Simulation summary

Compound, Functional, Shortest distance across [Å], Interface dipole [eV]
"Fm-3m Ag(110) on F-43m InSb(110), fit 2", r2SCAN+rVV10, 2.67, -0.198